## Cr5CuSe8 [I-4m2], neutral V_Cr (6-fold site), simulation box of 28 atoms
r²SCAN results
average outward displacement of the defect's nearest neighbors: 0.075 Å
maximum displacement of a host atom from its unrelaxed position: 0.094 Å

## MoTa [P4/nmm], neutral Mo_Ta (next to 5 Mo and 9 Ta), simulation box of 32 atoms
r²SCAN results
average outward displacement of the defect's nearest neighbors: -0.014 Å
maximum displacement of a host atom from its unrelaxed position: 0.027 Å

## Al5Co [I4/mcm], neutral V_Al (9-fold site), simulation box of 24 atoms
r²SCAN results
average outward displacement of the defect's nearest neighbors: -0.125 Å
maximum displacement of a host atom from its unrelaxed position: 1.207 Å

## Sr3Al2Hf3O12 [R3], neutral O vacancy (site 1 of 4), 40-atom cell
r²SCAN results
average outward displacement of the defect's nearest neighbors: -0.019 Å
maximum displacement of a host atom from its unrelaxed position: 0.748 Å

## ordered Sr0.75Ca0.25Rh2 [Cm], neutral V_Sr (next to 3 Ca, 12 Rh and 1 Sr), simulation box of 36 atoms
r²SCAN results
average outward displacement of the defect's nearest neighbors: -0.105 Å
maximum displacement of a host atom from its unrelaxed position: 0.375 Å

## CaH2ZnSiO5 [Cc], neutral V_H (site 2 of 2), simulation box of 40 atoms
HSE results
average outward displacement of the defect's nearest neighbors: 0.539 Å
maximum displacement of a host atom from its unrelaxed position: 0.592 Å

## Al2Ni9Ge [P4/mmm], neutral V_Ge, simulation box of 48 atoms
r²SCAN results
average outward displacement of the defect's nearest neighbors: -0.036 Å
maximum displacement of a host atom from its unrelaxed position: 0.040 Å

## SnPdS4 [C2/m], neutral Sn_Pd, simulation box of 36 atoms
r²SCAN+D3(BJ) results
average outward displacement of the defect's nearest neighbors: 0.155 Å
maximum displacement of a host atom from its unrelaxed position: 0.166 Å

## Ag2SnBiTe4 [P2/m], neutral Sn vacancy, 32-atom cell
r²SCAN results
average outward displacement of the defect's nearest neighbors: 0.167 Å
maximum displacement of a host atom from its unrelaxed position: 0.250 Å

## Nb12Pd3In [Pmmm], neutral Nb vacancy (site 5 of 5), 32-atom cell
r²SCAN results
average outward displacement of the defect's nearest neighbors: -0.014 Å
maximum displacement of a host atom from its unrelaxed position: 0.106 Å

## WNb4Se10 [Cm], neutral V_Se (site 6 of 10), simulation box of 45 atoms
r²SCAN+rVV10 results
average outward displacement of the defect's nearest neighbors: 0.262 Å
maximum displacement of a host atom from its unrelaxed position: 0.587 Å

## SnPdPtRh [Pmmm], neutral V_Sn, simulation box of 32 atoms
r²SCAN results
average outward displacement of the defect's nearest neighbors: -0.041 Å
maximum displacement of a host atom from its unrelaxed position: 0.095 Å